Calculated properties

Crystal	Symmetry	Theory	Result
Cu₂Mo(NH₃)₄(CN)₈	Fdd2, orthorhombic	r2SCAN+rVV10	calculated lowest direct bandgap 1.23 eV
Ni2PtGe	Cmcm	r²SCAN	plasma frequency ω_p 4.55 eV; RMS Fermi velocity 4.18 ×10⁵ m/s; resistivity–mean free path product (ρλ) 10.3 ×10⁻¹⁶ Ω m²; ħω_p,min 4.32 eV; ω_p,max 4.81 eV; ρλ product along the best axis 9.13 ×10⁻¹⁶ Ω m²
MgRh₂Bi₄	R-3m, rhombohedral	r2SCAN+rVV10	calculated VBM–CBM gap 0.00 eV
Cs₂GaF₅	P4/mmm, tetragonal	r²SCAN	calculated VBM–CBM gap 6.51 eV